DFT results

MAX-phase Sc<sub>2</sub>GaC | r2SCAN | density 4.14 g/cm^3 | cohesive energy of the solid 5.25 eV/atom | total DOS at the Fermi energy 0.586 per eV per atom